r²SCAN+D3(BJ)-ATM run on NaGeCl3 (R3c), +0.75% biaxial strain in the (0001) plane finished: static permittivity = 5.2
r2SCAN meta-GGA run on Cs₃PS₃ (R3m, No. 160), -0.75% uniaxial strain along [1-100] finished: static permittivity = 8.7
DFT (PBEsol) run on zinc metasilicate (R3c, No. 161) finished: static permittivity = 24.3
r2SCAN meta-GGA run on BeAg₂TiSe₄ (I4̄, No. 82), at 1 GPa finished: static permittivity = 11.9
DFT (PBEsol) run on Zn₂ZrO₄ (Pbam, No. 55) finished: static permittivity = 26.9
r2SCAN meta-GGA run on zirconium(IV) molybdate (C2/c, No. 15) finished: static permittivity = 13.6
DFT (PBEsol) run on Li₅H₄F (R3̄m, No. 166) finished: static permittivity = 12.4
DFT (PBEsol) run on ilmenite-type sodium metaniobate, +2% biaxial strain in the (0001) plane finished: static permittivity = 15.4 [experiment: unstrained NaNbO3 (perovskite, Pbcm): static permittivity 350]
DFT (PBEsol) run on InAl5As6 (C222) finished: static permittivity = 12.3
r²SCAN+D3(BJ)-ATM run on Ba₂SrCl₆ (P6̄2m, No. 189), +3% shear strain between [1-100] and [0001] finished: static permittivity = 9.2
DFT (PBEsol) run on ferroelectric lithium metatantalate (remark: doubtful: two programs disagree under PBEsol) finished: static permittivity = 40.7 [experiment: static permittivity 46 (298 K)]
r²SCAN+D3(BJ) run on GaAl2N3 (Imm2) finished: static permittivity = 8.5
DFT (PBEsol) run on BeCd₃Te₄ (P4̄3m, No. 215) (remark: doubtful) finished: static permittivity = 11.3
DFT (PBEsol) run on CdHgZn₃S₅ (Imm2, No. 44) (remark: doubtful) finished: static permittivity = 11.6
r2SCAN meta-GGA run on LiYOSe (R3m, No. 160) finished: static permittivity = 13.6
DFT (PBEsol) run on tetragonal yttrium oxide fluoride (P4/nmm, No. 129) finished: static permittivity = 14.7
DFT (PBEsol) run on Ca₄AsPF₂ (Pmm2, No. 25) (remark: doubtful) finished: static permittivity = 15.1
DFT (PBEsol) run on two-layer pseudowollastonite (monocalcium silicate) (C2/c, No. 15), +2% biaxial strain in the (001) plane finished: static permittivity = 11.4 [experiment: unstrained CaSiO3 (α, C2/c): static permittivity 6.82 (ceramic, microwave frequency)]
DFT (PBEsol) run on Rb2LiAgThO4 (Cm) finished: static permittivity = 12.3
DFT (PBEsol) run on MgCdZn₄Se₂Te₄ (C222, No. 21) (remark: doubtful) finished: static permittivity = 10.9
DFT (PBEsol) run on Cu2Au2SnPbO4 (C2) (remark: doubtful) finished: static permittivity = 19.3
DFT (PBEsol) run on Zn₈S₆TeSe (Pm, No. 6) finished: static permittivity = 9.5
r2SCAN meta-GGA run on ordered Na₀.₂₅Li₀.₇₅Cl (Imm2, No. 44) finished: static permittivity = 20.8
r2SCAN meta-GGA run on LaBi₂O₄Br (P4/mmm, No. 123), +1.6% uniaxial strain along [100] finished: static permittivity = 37.5